When a neutral Ga-site vacancy in tetragonal PtPdAgGa [P4mm] (32 atoms per supercell, pure elements as reference) is calculated with MS-PBEl (remark: doubtful: it includes the strain energy of another functional's geometry), the defect formation energy is 2.07 eV.